{"formula": "lead metasilicate", "sg": "Cm, #8", "xc": "DFT-LDA", "formation energy [eV per atom]": -2.13, "measured": "PbSiO3 (alamosite, P2/c): formation enthalpy = -273.83 kcal/mol"}
{"formula": "Sc2CO", "sg": "R-3m", "xc": "SevenNet-l3i5 (machine-learned potential)", "formation energy [eV per atom]": -1.94}
{"formula": "Bi2SeSI2", "sg": "Pmc2_1, #26", "xc": "PET-MAD-S 1.6 (machine-learned potential)", "formation energy [eV per atom]": -0.58}
{"formula": "Cd2Sn2AsP3", "sg": "C2", "xc": "DFT-LDA", "formation energy [eV per atom]": -0.06}
{"formula": "Al2InGaO6", "sg": "R3, #146", "xc": "DFT (PBE)", "formation energy [eV per atom]": -2.27}
{"formula": "NbW2ReS8", "sg": "Pmm2, #25", "xc": "PET-MAD-S 1.6 (machine-learned potential)", "remark": "doubtful: it includes the strain energy of another functional's geometry", "formation energy [eV per atom]": -0.88}
{"formula": "In3GaAs2Sb2", "sg": "Pmm2, #25", "xc": "PBE+D3(BJ)", "remark": "doubtful: it includes the strain energy of another functional's geometry", "formation energy [eV per atom]": -0.11}
{"formula": "Si4SSe7", "sg": "C2", "xc": "DFT (PBE)", "formation energy [eV per atom]": -0.45}